First-principles data

| crystal | space group | method | remark | volume [Å³/atom] |
|---|---|---|---|---|
| Ga6AlBN4As4 | P1 | PBEsol | doubtful: it relaxed to a cell whose proportions differ from the given one's by over 8% | 15.5 |
| Ba2Ag3PdZn4 | C222 | r2SCAN | - | 22.6 |
| Hf3TiO8 | Immm | HSE06 | - | 12.0 |
| YNiAl4Ge2 | R-3m | SevenNet-0 (machine-learned potential) | - | 18.8 |